Rb2Zr3OF12 (space group R-3m), at 300 K by DFT (r2SCAN) -> κ_lat (a axis) 1.6 W/m-K, LTC along the b-axis 1.6 W/m-K, lattice part of the thermal conductivity along c 0.73 W/m-K
K2PbO3 (space group Cmc21), at 300 K by DFT (r2SCAN) -> phonon thermal conductivity (κph) 1.7 W/m-K, lattice thermal conductivity κ_pure of isotopically pure material 1.7 W/m-K, lattice contribution to the thermal conductivity with 100 nm grains 1.4 W/m-K, phononic thermal diffusivity 0.88 mm²/s, isochoric volumetric heat capacity 1.96 MJ/(m³ K), mode-heat-capacity-weighted average anharmonic linewidth as a percentage of frequency 4.8
NaAgO (space group I4/mmm), at 300 K by DFT (r2SCAN) -> κ_lat (a axis) 4.8 W/m-K, LTC along the b-axis 4.8 W/m-K, lattice part of the thermal conductivity along c 5.6 W/m-K
PdInF6 (space group P-1), at 300 K by DFT (r2SCAN) -> κ_lat (a axis) 4.4 W/m-K, LTC along the b-axis 5.5 W/m-K, lattice part of the thermal conductivity along c 6.5 W/m-K
CuAuS4 (space group P2/c), at 300 K by DFT (r2SCAN) -> phonon thermal conductivity (κph) 6.8 W/m-K, lattice thermal conductivity κ_pure of isotopically pure material 6.8 W/m-K, lattice contribution to the thermal conductivity with 100 nm grains 3.4 W/m-K, phononic thermal diffusivity 3.5 mm²/s, isochoric volumetric heat capacity 1.95 MJ/(m³ K), mode-heat-capacity-weighted average anharmonic linewidth as a percentage of frequency 2.2
BaYGe4N7 (space group P63mc), at 300 K by DFT (r2SCAN) -> phonon thermal conductivity (κph) 7.1 W/m-K, lattice thermal conductivity κ_pure of isotopically pure material 7.2 W/m-K, lattice contribution to the thermal conductivity with 100 nm grains 4.1 W/m-K, phononic thermal diffusivity 3.2 mm²/s, isochoric volumetric heat capacity 2.22 MJ/(m³ K), mode-heat-capacity-weighted average anharmonic linewidth as a percentage of frequency 1.1
Mg2Sn3O8 (space group P6_3mc), at 600 K by DFT (r2SCAN) -> κ_lat (a axis) 6.7 W/m-K, LTC along the b-axis 6.7 W/m-K, lattice part of the thermal conductivity along c 3.4 W/m-K
BiNiSbO6 (space group P42nm), at 300 K by r2SCAN+U -> phonon thermal conductivity (κph) 15 W/m-K, lattice thermal conductivity κ_pure of isotopically pure material 16 W/m-K, lattice contribution to the thermal conductivity with 100 nm grains 8.4 W/m-K, phononic thermal diffusivity 5.8 mm²/s, isochoric volumetric heat capacity 2.65 MJ/(m³ K), mode-heat-capacity-weighted average anharmonic linewidth as a percentage of frequency 1.0
mercury(II) molybdate (space group C2/c), at 600 K by DFT (r2SCAN) -> κ_lat (a axis) 2.3 W/m-K, LTC along the b-axis 0.93 W/m-K, lattice part of the thermal conductivity along c 1.9 W/m-K
perovskite LaNiO3 (space group R-3c), at 300 K by r2SCAN+U (remark: metallic, and in good metals electrons carry most of the heat; the lattice part leaves out scattering by electrons, so may be too high) -> κ_lat (a axis) 3.2 W/m-K, LTC along the b-axis 3.2 W/m-K, lattice part of the thermal conductivity along c 4.3 W/m-K
MgHgS2 (space group Cm), at 300 K by DFT (r2SCAN) -> κ_lat (a axis) 1.0 W/m-K, LTC along the b-axis 2.4 W/m-K, lattice part of the thermal conductivity along c 1.0 W/m-K
Ba6Mg7H26 (space group Immm), at 300 K by DFT (r2SCAN) -> κ_lat (a axis) 5.0 W/m-K, LTC along the b-axis 3.0 W/m-K, lattice part of the thermal conductivity along c 2.6 W/m-K
HfVSi2O7 (space group C2), at 600 K by r2SCAN+U -> κ_lat (a axis) 3.4 W/m-K, LTC along the b-axis 3.6 W/m-K, lattice part of the thermal conductivity along c 3.7 W/m-K
spinel magnesium cobaltite, at 600 K by r2SCAN+U -> phonon thermal conductivity (κph) 27 W/m-K, lattice thermal conductivity κ_pure of isotopically pure material 28 W/m-K, lattice contribution to the thermal conductivity with 100 nm grains 15 W/m-K, phononic thermal diffusivity 7.0 mm²/s, isochoric volumetric heat capacity 3.93 MJ/(m³ K), mode-heat-capacity-weighted average anharmonic linewidth as a percentage of frequency 0.94
stibivanite (VSb2O5) (space group C2/c), at 600 K by r2SCAN+U -> κ_lat (a axis) 1.4 W/m-K, LTC along the b-axis 0.66 W/m-K, lattice part of the thermal conductivity along c 2.5 W/m-K
stannite-type copper zinc tin sulfide, at 600 K by DFT (r2SCAN) -> κ_lat (a axis) 4.2 W/m-K, LTC along the b-axis 4.2 W/m-K, lattice part of the thermal conductivity along c 4.0 W/m-K
CsBaPS4 (space group Pnma), at 300 K by r2SCAN+rVV10 -> κ_lat (a axis) 0.48 W/m-K, LTC along the b-axis 0.70 W/m-K, lattice part of the thermal conductivity along c 0.54 W/m-K
Mg2TaN3 (space group C2/c), at 300 K by DFT (r2SCAN) -> phonon thermal conductivity (κph) 22 W/m-K, lattice thermal conductivity κ_pure of isotopically pure material 22 W/m-K, lattice contribution to the thermal conductivity with 100 nm grains 9.0 W/m-K, phononic thermal diffusivity 8.9 mm²/s, isochoric volumetric heat capacity 2.43 MJ/(m³ K), mode-heat-capacity-weighted average anharmonic linewidth as a percentage of frequency 1.2
BaP3 (space group C2/m), at 300 K by DFT (r2SCAN) -> κ_lat (a axis) 4.3 W/m-K, LTC along the b-axis 2.8 W/m-K, lattice part of the thermal conductivity along c 2.4 W/m-K
PtGe2Te2S2 (space group C2/m), at 300 K by r2SCAN+rVV10 -> phonon thermal conductivity (κph) 11 W/m-K, lattice thermal conductivity κ_pure of isotopically pure material 11 W/m-K, lattice contribution to the thermal conductivity with 100 nm grains 5.7 W/m-K, phononic thermal diffusivity 6.6 mm²/s, isochoric volumetric heat capacity 1.64 MJ/(m³ K), mode-heat-capacity-weighted average anharmonic linewidth as a percentage of frequency 0.65
ZnMn2GeO6 (space group R3), at 600 K by r2SCAN+U -> phonon thermal conductivity (κph) 3.3 W/m-K, lattice thermal conductivity κ_pure of isotopically pure material 3.3 W/m-K, lattice contribution to the thermal conductivity with 100 nm grains 2.6 W/m-K, phononic thermal diffusivity 0.87 mm²/s, isochoric volumetric heat capacity 3.77 MJ/(m³ K), mode-heat-capacity-weighted average anharmonic linewidth as a percentage of frequency 4.1
vanadium dioxide (space group Pbca), at 600 K by r2SCAN+U (remark: These force constants put the top of the spectrum at 813 cm⁻¹, where frozen waves give 856, so the fit is doubtful) -> phonon thermal conductivity (κph) 6.2 W/m-K, lattice thermal conductivity κ_pure of isotopically pure material 6.3 W/m-K, lattice contribution to the thermal conductivity with 100 nm grains 5.1 W/m-K, phononic thermal diffusivity 1.7 mm²/s, isochoric volumetric heat capacity 3.70 MJ/(m³ K), mode-heat-capacity-weighted average anharmonic linewidth as a percentage of frequency 3.2
Bi2Ge2Te5 (space group R3m), at 600 K by r2SCAN+rVV10 -> κ_lat (a axis) 0.96 W/m-K, LTC along the b-axis 0.96 W/m-K
SmCrTeO6 (space group P-31c), at 600 K by r2SCAN+U -> κ_lat (a axis) 4.9 W/m-K, LTC along the b-axis 4.9 W/m-K, lattice part of the thermal conductivity along c 4.0 W/m-K
Fe(TeO3)F (space group P2_1/c), at 300 K by r2SCAN+U -> phonon thermal conductivity (κph) 4.9 W/m-K, lattice thermal conductivity κ_pure of isotopically pure material 4.9 W/m-K, lattice contribution to the thermal conductivity with 100 nm grains 3.2 W/m-K, phononic thermal diffusivity 2.0 mm²/s, isochoric volumetric heat capacity 2.43 MJ/(m³ K), mode-heat-capacity-weighted average anharmonic linewidth as a percentage of frequency 1.8
Ba2ZnSc(BO3)3 (space group P-1), at 300 K by DFT (r2SCAN) -> phonon thermal conductivity (κph) 2.4 W/m-K, lattice thermal conductivity κ_pure of isotopically pure material 2.4 W/m-K, lattice contribution to the thermal conductivity with 100 nm grains 1.7 W/m-K, phononic thermal diffusivity 1.1 mm²/s, isochoric volumetric heat capacity 2.15 MJ/(m³ K), mode-heat-capacity-weighted average anharmonic linewidth as a percentage of frequency 2.5
Na2Cu2ZrS4 (space group C2/m), at 300 K by DFT (r2SCAN) -> phonon thermal conductivity (κph) 1.8 W/m-K, lattice thermal conductivity κ_pure of isotopically pure material 1.8 W/m-K, lattice contribution to the thermal conductivity with 100 nm grains 1.5 W/m-K, phononic thermal diffusivity 0.87 mm²/s, isochoric volumetric heat capacity 2.08 MJ/(m³ K), mode-heat-capacity-weighted average anharmonic linewidth as a percentage of frequency 5.1
SrCa2As2 (space group P-3m1), at 300 K by r2SCAN+rVV10 -> κ_lat (a axis) 3.5 W/m-K, LTC along the b-axis 3.5 W/m-K, lattice part of the thermal conductivity along c 4.0 W/m-K
Cu2Cr3GeS8 (space group R-3m), at 300 K by DFT (r2SCAN) (remark: metallic, and in good metals electrons carry most of the heat; the lattice part leaves out scattering by electrons, so may be too high) -> phonon thermal conductivity (κph) 13 W/m-K, lattice thermal conductivity κ_pure of isotopically pure material 13 W/m-K, lattice contribution to the thermal conductivity with 100 nm grains 5.1 W/m-K, phononic thermal diffusivity 6.1 mm²/s, isochoric volumetric heat capacity 2.13 MJ/(m³ K), mode-heat-capacity-weighted average anharmonic linewidth as a percentage of frequency 1.2
Cu2WO4 (space group P-1), at 300 K by DFT (r2SCAN) -> κ_lat (a axis) 1.6 W/m-K, LTC along the b-axis 0.93 W/m-K, lattice part of the thermal conductivity along c 1.2 W/m-K
Ba3GeO5 (space group P4/ncc), at 300 K by DFT (r2SCAN) -> phonon thermal conductivity (κph) 1.3 W/m-K, lattice thermal conductivity κ_pure of isotopically pure material 1.3 W/m-K, lattice contribution to the thermal conductivity with 100 nm grains 1.2 W/m-K, phononic thermal diffusivity 0.66 mm²/s, isochoric volumetric heat capacity 2.01 MJ/(m³ K), mode-heat-capacity-weighted average anharmonic linewidth as a percentage of frequency 4.8
Ca3SnTe4 (space group P4/mmm), at 300 K by r2SCAN+rVV10 -> κ_lat (a axis) 4.3 W/m-K, LTC along the b-axis 4.3 W/m-K, lattice part of the thermal conductivity along c 2.6 W/m-K